Computed values

According to r2SCAN ΔSCF on r2SCAN+rVV10 geometries, a surface Ti atom (bonded to 5 O, and to I of the adsorbate; 0.6 Å below the adsorbate-free surface's top heavy atom) beside reacted SiH2I2 (split into H2ISi (on O and Ti) and I (on Ti)) on clean anatase-TiO2(101) slab (adsorbate coverage of 0.86 per nm²) (remark: its lab check passed, but had no case like this; its calibration, in a metal, may not carry over; other products may be lower; less sure for a transition metal in a compound) has a Ti 2p3/2 core ionization energy (relative to the vacuum level of the surface with no adsorbate, calibrated using one experimental peak) of 463.20 eV.